Calculated properties

amorphous SiO2 surface with a coverage of 4.1 OH/nm², etch step (*O)2Si(OH)2 + H3PO4(g) → (*O)Si(OH)2(OPO(OH)2) + *OH (H3PO4 breaking the Si-O back bond; once the site has reacted with 1 H2O), at the Si atom initially coordinated to four O atoms at 1.61, 1.63, 1.63 and 1.63 Å, breaking the 1.63 Å bond, 1.45 nm² supercell | r²SCAN+rVV10 (remark: one patch of a glass that a learned potential made; one site of one small amorphous model; the surface is metastable, as it has a lower form; so low a frequency is only rough) | lower bound on the imaginary frequency of the transition state 99 cm⁻¹
(2×1)-reconstructed Si(100) surface with each dimer atom capped by a single F, etch step (*Si)2SiF2 + H2O(g) → (*Si)SiF2(OH) + *SiH (H2O breaking the Si-Si back bond; once the site has reacted with 1 F2), A_cell = 1.18 nm² | r²SCAN+rVV10 (remark: so low a frequency is only rough) | lower bound on the imaginary frequency of the transition state 127 cm⁻¹
otherwise Cl-terminated Si(001)-(2×1), reaction Br* + H* → HBr(g) (recombinative desorption) at the two atoms of one dimer (Ge-Br and Ge-H), A_cell = 2.36 nm² | r²SCAN+rVV10 (remark: so low a frequency is only rough) | lower bound on the imaginary frequency of the transition state 60 cm⁻¹
a-Si3N4 surface model with 4.3 NH2 sites and 4.3 NH sites per nm², etch step (*N)2(*NH)Si(NH2) + H2O(g) → (*N)(*NH)Si(NH2)(OH) + *NH (H2O breaking the Si-N back bond (to *N)), at the Si atom initially coordinated to four N atoms at 1.71, 1.71, 1.81 and 1.85 Å, breaking the 1.85 Å bond, 1.16 nm² supercell | r²SCAN+rVV10 (remark: one patch of a glass that a learned potential made; one site of one small amorphous model; the surface is metastable, as it has a lower form; so low a frequency is only rough) | lower bound on the imaginary frequency of the transition state 135 cm⁻¹
clean TiN(100), reaction Mo(MeCp)(CO)2(NO) → Mo(MeCp)(CO)(NO)* + CO* (Mo(MeCp)(CO)2(NO) = dicarbonyl(methylcyclopentadienyl)(nitrosyl)molybdenum), in-plane cell area 1.16 nm² | r²SCAN+rVV10 | lower bound on the imaginary frequency of the transition state 104 cm⁻¹
tetragonal SrTiO3(001) exposing a bare SrO surface plane, etch step *Sr + *OH + HF(g) → *Sr-F + H2O(g) (HF turning OH into H2O, with its F going to Sr; once the site has reacted with 1 HF), 1.21 nm² slab cell | r²SCAN+rVV10 (remark: the saddle covers only a later part of the step) | lower bound on the imaginary frequency of the transition state 65 cm⁻¹
H/Ge(110) at a coverage of one H on every top-layer Ge atom, etch step (*Ge)(*GeH)2GeF + HF(g) + H2O(g) → (*Ge)(*GeH)GeF2 + *GeH2 + H2O(g) (HF breaking the Ge-Ge chain bond, with H2O as the proton's relay), A_cell = 1.36 nm² | r²SCAN+rVV10 | lower bound on the imaginary frequency of the transition state 731 cm⁻¹
(NH2 + H)/GaN(10-10) (1 NH2 per top Ga site, 1 H per top N site), etch step *Ga + *NH2 + HF(g) → *Ga-F + NH3(g) (HF turning NH2 into NH3), A_cell = 0.99 nm² | r²SCAN+rVV10 (remark: the saddle covers only a later part of the step; so low a frequency is only rough) | lower bound on the imaginary frequency of the transition state 151 cm⁻¹
amorphous HfO2 with 6.7 OH per nm², etch step *Hf + *OH + HF(g) + H2O(g) → *Hf-F + H2O(g) + H2O(g) (HF turning OH into H2O, with H2O as the proton's relay), 1.19 nm² cell | r²SCAN+rVV10 (remark: one patch of a glass that a learned potential made) | lower bound on the imaginary frequency of the transition state 474 cm⁻¹